First-principles data

r²SCAN run on InGaZnO4 (amorphous), O atom (bonded to 1 In, 1 Ga and 2 Zn; 2.70 Å from the defect) at interstitial H (charge -1; as a hydroxyl; nearest metals Ga at 2.7 Å, In at 2.8 Å, In at 2.8 Å, Zn at 2.9 Å and In at 2.9 Å) (remark: not checked against measurements; a learned potential made the glass; it may ionize in a larger cell; metals trap two of the electrons, and in HSE06 such forms are almost never as stable as charge +1; without the cell's charged background, about 0.2 eV higher per unit of positive charge; with the core hole its sign may differ) finished: initial-state ΔBE(O 1s) vs. the O mean in the defect-free film = -0.02 eV, initial-state O 1s core-level binding energy shift relative to the same atom in the defect-free structure = -0.05 eV